First-principles data

Compound	System	Functional	Remark	Initial-state O 1s binding-energy shift (relative to its element's mean in the defect-free film) [eV]	Initial-state O 1s binding-energy shift (relative to the same atom without the defect) [eV]
low-density amorphous InGaZnO4 (5.53 g/cm³)	O atom (bonded to 3 In and 1 Zn; 2.61 Å from the defect) at an O vacancy (charge 0; the missing O was bonded to 2 In and 1 Ga; nearest metals In at 1.5 Å, Ga at 1.7 Å, In at 2.5 Å, Zn at 3.2 Å and In at 3.5 Å)	r²SCAN	not checked against measurements; a learned potential made the glass; with the core hole its sign may differ	0.07	0.12